First-principles data

According to r2SCAN+rVV10, an isolated slab with 3 metal-atom layers built from bulk non-polar Pbcn ZrO2 in the (101) orientation (hkl relative to a 5.0 Å × 5.6 Å × 5.2 Å cell, unpassivated) (remark: not checked against measurements; the Pbcn crystal isn't quite a minimum; the film left that phase as it relaxed, and what it became depends on the search) has an average bond length of 2-fold coordinated O at the surface with the lower vacuum level of 2.09 Å, a ⟨q_Bader⟩ of O bound to 2 cations at the lower-E_vac surface of -1.33 e, an average bond length of 3-fold coordinated O at the surface with the lower vacuum level of 2.13 Å and a ⟨q_Bader⟩ of O bound to 3 cations at the lower-E_vac surface of -1.32 e. According to r2SCAN+rVV10, a substrate-free Hf0.5Zr0.5O2 film with a thickness of 8 cation layers, cut parallel to the (100) plane of the polar Pca21 crystal (c-axis polarization, alternating hafnium and zirconium planes, uncovered surfaces) (remark: not checked against measurements) has a ⟨M–O⟩ bond length of 2-coordinated O at the positive polar (P⁺) termination of 2.02 Å, a mean Bader charge q_B of μ_2-O at the surface on the positive side of the polarization of -1.27 e, a ⟨M–O⟩ bond length of 3-coordinated O at the positive polar (P⁺) termination of 2.08 Å, a mean Bader charge q_B of μ_3-O at the surface on the positive side of the polarization of -1.31 e, a ⟨M–O⟩ bond length of 4-coordinated O at the positive polar (P⁺) termination of 2.23 Å and a mean Bader charge q_B of μ_4-O at the surface on the positive side of the polarization of -1.34 e. At the r2SCAN+rVV10 level, a substrate-free HfO2 film with a thickness of 8 cation layers, cut parallel to the (011) plane of the polar Pca21 crystal (polar axis c, in-plane lattice relaxed, with areas as cut, with 1 × (OH⁻ added on the positive face and H⁺ added on the negative face) per 37 Å² cell) (remark: not checked against measurements) shows a ⟨M–O⟩ bond length of 2-coordinated O at the positive polar (P⁺) termination of 1.98 Å, a mean Bader charge q_B of μ_2-O at the surface on the positive side of the polarization of -1.26 e, a ⟨M–O⟩ bond length of 3-coordinated O at the positive polar (P⁺) termination of 2.08 Å, a mean Bader charge q_B of μ_3-O at the surface on the positive side of the polarization of -1.29 e, an average length of the bond from OH to its 1 coordinating metal ion at the positive polar termination of 1.93 Å and a mean Bader charge of OH ligands bound to 1 cation on the face at the positive end of the polarization of -0.63 e.